crystal	symmetry	case	theory	remark	surface energy γ [J/m²]
Ga2Al3(0 1 0) slab	C2/m, no. 12	8.8 Å film	r²SCAN	doubtful: it includes the strain energy of another functional's geometry	0.8
stolzite (lead tungstate)	-	(0 0 1) surface, 8.7 Å film	PBE	-	0.3
FeCo2Ni3(1 1 0) slab	P4mm, no. 99	5.2 Å film	MACE-MPA-0 (machine-learned potential)	-	2.4
PtPdGeSi(0 1 0) slab	Pmc21, no. 26	6.1 Å film	MACE-MPA-0 (machine-learned potential)	-	1.4
CsCl-type nickel monoaluminide(1 1 0) slab	-	8.1 Å film	PBEsol	-	1.8
C11b niobium disilicide(1 0 0) slab	-	8.2 Å film	MACE-MPA-0 (machine-learned potential)	-	2.1
yuanjiangite (AuSn)	-	(10-10) surface, 7.5 Å film	LDA	doubtful: it includes the strain energy of another functional's geometry	0.9
tetragonal zirconium oxysulfide(1 0 1) slab	-	9.3 Å film	r2SCAN+D3(BJ)-ATM	-	1.6
wurtzite cadmium telluride(10-10) slab	P63mc, no. 186	12.1 Å film	PW91	doubtful: it includes the strain energy of another functional's geometry	0.3
Ti2Mo2CN(1 0 0) slab	I-4m2, no. 119	6.3 Å film	LDA	doubtful: it includes the strain energy of another functional's geometry	2.5
Ga3NAs2(11-20) slab	P3m1, no. 156	7.5 Å film	PET-MAD-S 1.6 (machine-learned potential)	-	0.3
HfZrSi2	P21/m	(100) surface, 10.6 Å film	vdW-DF	doubtful: it includes the strain energy of another functional's geometry	1.7
TiMoN2(11-20) slab	P-6m2, no. 187	8.7 Å film	PBEsol	doubtful: it includes the strain energy of another functional's geometry	2.3
Fe4Co(0 0 1) slab	I4/mmm, no. 139	14.1 Å film	LDA	doubtful: it includes the strain energy of another functional's geometry	3.4
SbPbAsO6(11-20) slab	P312, no. 149	7.8 Å film	PBE	-	0.7
CaAg(0 1 0) slab	Cmcm, no. 63	17.1 Å film	LDA	doubtful	0.8
orthorhombic calcium chloride(0 0 1) slab	Pnnm, no. 58	10.3 Å film	LDA	doubtful: it includes the strain energy of another functional's geometry	0.5
GaAlNP(11-20) slab	P3m1, no. 156	7.0 Å film	PBEsol	-	0.6
zinc-blende cadmium selenide(1 1 0) slab	-	10.7 Å film	bond-order (force field)	-	0.7
aluminum nitride(10-10) slab	-	13.5 Å film	r2SCAN+rVV10	doubtful: it includes the strain energy of another functional's geometry	2.6
AlCu(1 1 0) slab	P4/mmm, no. 123	5.9 Å film	PBEsol	-	1.3
sodium sulfide(0 0 1) slab	Pnma, no. 62	16.6 Å film	MACE-MPA-0+D3(BJ) (machine-learned potential)	-	0.7
GaHg	P213	(001) surface, 11.4 Å film	PET-MAD-S 1.6 (machine-learned potential)	-	0.0
RbMo3Te3(0001) slab	P63/m, no. 176	6.9 Å film	PBE	doubtful: it includes the strain energy of another functional's geometry	0.7
WGeSi	I4mm	(110) surface, 4.6 Å film	rev-vdW-DF2	doubtful: it includes the strain energy of another functional's geometry	2.1
HfWN2	P-6m2	(11-20) surface, 7.3 Å film	PET-OMat-S (machine-learned potential)	-	2.0
titanium monosulfide(11-20) slab	P-6m2, no. 187	11.3 Å film	r²SCAN	doubtful: it includes the strain energy of another functional's geometry	1.8
AgAuIn2O4(11-20) slab	P-6m2, no. 187	8.2 Å film	r²SCAN	doubtful: it includes the strain energy of another functional's geometry	1.0
Ir3Rh(1 0 0) slab	I4/mmm, no. 139	3.8 Å film	SevenNet-l3i5 (machine-learned potential)	-	1.4
delta′-LiAl3(1 1 1) slab	-	14.0 Å film	PET-OMat-S (machine-learned potential)	-	0.7
L10 PdPt(1 0 1) slab	-	6.8 Å film	EAM (force field)	-	1.9
W3Mo2(0 1 0) slab	Fmmm, no. 69	4.5 Å film	PET-MAD-S 1.6 (machine-learned potential)	-	3.2